First-principles data

## As2 Ca1 O6 (P3̄1m)
Boltzmann equation in r2SCAN results
off-diagonal fraction κ_OD/κ_L at 300 K (BTE, r2SCAN): 2 %
lattice thermal conductivity (κ_xx + κ_yy + κ_zz)/3 at 300 K in r2SCAN: 17.1 W/mK
ratio of κ_L in the most conductive direction to that in the least conductive at 300 K (Boltzmann transport, r²SCAN): 2.79
lowest directional κ_L at 300 K (r2SCAN, phonon BTE): 7.80 W/mK
r2SCAN BTE mode-averaged phonon linewidth normalized by frequency at 300 K: 0.9 %

## Hf1 Ni1 Sb1 (F4̄3m)
r2SCAN results
formation energy per atom: -0.57 eV/atom

## Ba2 Hf1 O4 (I4/mmm)
HSE06 results
theoretical E_g: 4.85 eV

## Br2 F1 Sb1 (Cm)
r2SCAN+rVV10 results
frequency of the lowest Γ-point optical mode: 65 1/cm
maximum zone-center phonon frequency with LO-TO splitting: 485 1/cm

## B2 YbZn (Pm3̄m)
r2SCAN results
phonon-limited resistivity at 300 K along the most conductive direction (r2SCAN): 11.65 μΩ cm
ratio of the largest to the smallest principal resistivity calculated with r2SCAN: 1
Ziman resistivity ρ_e-ph at T = 77 K (r²SCAN): 2.33 μΩ cm
temperature coefficient of the phonon-limited resistivity at 300 K in r2SCAN: 0.35 % per K
τ_Drude(300 K): 21.5 fs
Drude plasma frequency calculated with r2SCAN: 4.42 eV

## Cu1 P3 Sr2 Zn2 (P6₃/mmc)
r2SCAN results
theoretical E_g: 0.36 eV

## CaMn2Sb2 (P-3m1), spins: c
r2SCAN with spin-orbit coupling results
electronic band gap (r2SCAN meta-GGA, SOC included): 0.26 eV

## NaNbN2 (Pna21)
the Bethe-Salpeter equation (on r2SCAN's bands) results
BSE binding energy of the lowest singlet exciton: 0.367 eV
splitting between the lowest singlet and the lowest bright exciton: 0.000 meV
energy difference ΔE between the first non-dark singlet state and the lowest singlet state: 0.000 meV
first bright exciton's total oscillator strength: 2.65 per nm³
lowest bright exciton oscillator strength for optimally polarised light: 7.9 per nm³
E(S_1) − E(T_1): 82.6 meV

## PdSi5P4 (I-4)
r2SCAN+rVV10 results
ε(0): 17.9

## Ca1 Mg2 Sn2 (I4/mmm)
r2SCAN results
α_sol (flat surface): 33 %
−ε_1/ε_2 at 300 nm: 1.08
R at 300 nm: 66 %
light transmittance τ_v of a layer of thickness 10 nm under daylight illumination: 21 %

## β-bismuth oxide
r2SCAN, of the electrons alone, at long wavelengths results
refractive index n: 2.390
double refraction: 0.028
measured: Bi2O3 (P21/c): refractive index 2.48 (at 580 nm)

## ordered Mg₀.₂₅Zn₀.₇₅O (P3m1)
HSE06 results
formation energy per atom: -1.84 eV/atom